Q: What does r2SCAN, intrinsic part, bands filled at 300 K give for BiSnTe [P-3m1]?
A: The spin Hall conductivity in r2SCAN is 647 ħ/e S/cm and the spin Hall conductivity in r2SCAN with the spin along its own flow is 158 ħ/e S/cm.

Task: estimate the r2SCAN, intrinsic part, bands filled at 300 K result for MgBi2 [R-3m].
Answer: spin Hall conductivity in r2SCAN 418 ħ/e S/cm and spin Hall conductivity in r2SCAN with the spin along its own flow 170 ħ/e S/cm

Task: estimate the r2SCAN, intrinsic part, bands filled at 300 K result for Ta4MoReN4 [P4/mmm].
Answer: spin Hall conductivity in r2SCAN -74 ħ/e S/cm and spin Hall conductivity in r2SCAN with the spin along its own flow 168 ħ/e S/cm

Q: What does r2SCAN, intrinsic part, bands filled at 300 K give for PaGe [Fm-3m]?
A: The spin Hall conductivity in r2SCAN is -226 ħ/e S/cm and the spin Hall conductivity in r2SCAN with the spin along its own flow is 0 ħ/e S/cm.

Task: estimate the r2SCAN, intrinsic part, bands filled at 300 K result for Sc2BiTe [P-6m2].
Answer: spin Hall conductivity in r2SCAN -114 ħ/e S/cm and spin Hall conductivity in r2SCAN with the spin along its own flow 72 ħ/e S/cm

Task: estimate the r2SCAN, intrinsic part, bands filled at 300 K result for LiPa2Os4Sn [P4/mmm].
Answer: spin Hall conductivity in r2SCAN 293 ħ/e S/cm and spin Hall conductivity in r2SCAN with the spin along its own flow 6 ħ/e S/cm